At the r²SCAN level, a neutral missing lead atom (next to 2 Se and 4 Te) in ordered PbSe0.25Te0.75 in Cmmm, No. 65 (periodic cell with 32 atoms) shows a mean outward shift of the defect site's first shell of neighbours of 0.061 Å and a largest shift of a host atom of 0.221 Å.

At the r²SCAN level, a neutral platinum antisite on the gold site (next to 8 Au and 4 Pt) in PtAu3 in Pmmm, No. 47 (periodic cell with 32 atoms) shows a mean outward shift of the defect site's first shell of neighbours of -0.018 Å and a largest shift of a host atom of 0.022 Å.

According to r²SCAN, a neutral Br vacancy in CsInBr3 in R-3 (30-atom cell) has a mean outward shift of the defect site's first shell of neighbours of -0.263 Å and a largest shift of a host atom of 0.758 Å.

According to r²SCAN, a neutral copper antisite on the platinum site (11-fold site) in Pt5CuP in P4/mmm, No. 123 (periodic cell with 28 atoms) has a mean outward shift of the defect site's first shell of neighbours of 0.018 Å and a largest shift of a host atom of 0.076 Å.

At the r²SCAN level, a neutral missing nitrogen atom (next to 1 In and 5 Sc) in ordered Sc0.625In0.375N in Cmmm, No. 65 (periodic cell with 32 atoms) shows a mean outward shift of the defect site's first shell of neighbours of 0.053 Å and a largest shift of a host atom of 0.319 Å.

According to r²SCAN, a neutral missing carbon atom (next to 6 Hf) in Hf2Zr2C3O in R-3m, No. 166 (periodic cell with 32 atoms) has a mean outward shift of the defect site's first shell of neighbours of 0.079 Å and a largest shift of a host atom of 0.080 Å.

According to r²SCAN, a neutral manganese antisite on the aluminum site (next to 9 Al and 2 Co) in MnCoAl12 in Amm2, No. 38 (periodic cell with 42 atoms) (remark: doubtful) has a mean outward shift of the defect site's first shell of neighbours of -0.015 Å and a largest shift of a host atom of 0.115 Å.

According to r²SCAN, a neutral missing carbon atom (site 2 of 2) in Hf6C3N2O in P-1, No. 2 (periodic cell with 36 atoms) has a mean outward shift of the defect site's first shell of neighbours of 0.081 Å and a largest shift of a host atom of 0.102 Å.

According to r²SCAN, a neutral In vacancy (site 6 of 7) in In7As6Sb in P1 (28-atom cell) has a mean outward shift of the defect site's first shell of neighbours of -0.389 Å and a largest shift of a host atom of 0.519 Å.

At the GGA-PBEsol level, a neutral missing uranium atom in CsCl-type uranium arsenide (periodic cell with 32 atoms) shows a mean outward shift of the defect site's first shell of neighbours of 0.036 Å and a largest shift of a host atom of 0.196 Å.

According to r²SCAN, a neutral bismuth antisite on the lanthanum site (next to 2 Bi, 8 La and 2 Sn) in La6SnBi in P4/mmm, No. 123 (periodic cell with 32 atoms) has a mean outward shift of the defect site's first shell of neighbours of -0.046 Å and a largest shift of a host atom of 0.323 Å.

According to GGA-PBEsol, a neutral Ni vacancy (site 5 of 6) in Pt5Ni6 in P1 (33-atom cell) has a mean outward shift of the defect site's first shell of neighbours of -0.018 Å and a largest shift of a host atom of 0.044 Å.

At the r²SCAN level, a neutral missing copper atom (next to 11 Cu and 1 P) in Cu8P in I4/mmm, No. 139 (periodic cell with 27 atoms) shows a mean outward shift of the defect site's first shell of neighbours of -0.029 Å and a largest shift of a host atom of 0.066 Å.

At the r²SCAN level, a neutral germanium antisite on the silver site (site 3 of 3) in ordered SrAg2Sn0.5Ge1.5 in P-4m2, No. 115 (periodic cell with 30 atoms) shows a mean outward shift of the defect site's first shell of neighbours of -0.018 Å and a largest shift of a host atom of 0.062 Å.

At the r²SCAN level, a neutral missing zinc atom in CdZn2SeTe2 in I-4m2, No. 119 (periodic cell with 30 atoms) shows a mean outward shift of the defect site's first shell of neighbours of -0.082 Å and a largest shift of a host atom of 0.229 Å.

According to r²SCAN, a neutral missing selenium atom (site 1 of 2) in ordered ScSe0.75S0.25 in Cmmm, No. 65 (periodic cell with 32 atoms) has a mean outward shift of the defect site's first shell of neighbours of 0.013 Å and a largest shift of a host atom of 0.042 Å.